First-principles data

monoclinic HB4O5F3 (space group Pc) by hybrid DFT (HSE06) → theoretical energy band gap 9.87 eV
orthorhombic AsTeI (space group Pnma) by r²SCAN+rVV10 → total magnetic moment per atom 0.00 μB/atom
rhombohedral TaBiBa2O6 (space group R-3), gap: HSE06, wavelength: 589, thickness: 500 by an independent-particle absorption spectrum with spin-orbit coupling (PBE, with HSE06's shift) → Abbe number including spin–orbit coupling 14.1
rhombohedral Ta2CuTlSe4 (space group R3m) by DFT (r2SCAN) → total magnetic moment per atom 0.00 μB/atom
cubic Sn6YCa (space group Fm-3m) by DFT (r2SCAN) → atomic volume 26.2 Å³/atom
cubic KBrCl2 (space group Pa-3) by r²SCAN+rVV10 → total magnetic moment per atom 0.00 μB/atom
trigonal SnLaTlCl6 (space group P3) by PBEsol, harmonic → lowest Γ-point optical phonon frequency (PBEsol, negative if imaginary) 18 cm^-1, PBEsol maximum zone-center phonon frequency without the nonanalytic term 244 cm^-1, min ωph(q) over cell-doubling q (PBEsol, < 0 if imaginary) 15 cm^-1, PBEsol minimum phonon frequency ω_min (negative if imaginary, otherwise set to 0) 0 cm^-1, ω_max (PBEsol phonons) 244 cm^-1, average phonon frequency (PBEsol) 124 cm^-1
cubic CuCa2H6 (space group Fm-3m) by DFT (r2SCAN) → density ρ 2.88 g/cm3, E_hull (compound itself excluded from the hull) 99 meV/atom, cohesive energy per atom 2.80 eV atom⁻¹, N(EF) 0.28 per eV per atom